DFT results

When orthorhombic Hf3ZrCN3 in Amm2 is calculated with PBE+SOC (remark: doubtful: it includes the strain energy of another functional's geometry), the excess enthalpy over a mechanical mixture of Cmmm Hf4CN3 and Cmmm Zr4CN3 is -6.425 meV/atom.
We ran PBE+SOC on orthorhombic Hf2Zr2CN3 in Cmmm (remark: doubtful: it includes the strain energy of another functional's geometry) and found that its excess enthalpy over a mechanical mixture of Cmmm Hf4CN3 and Cmmm Zr4CN3 is -6.172 meV/atom.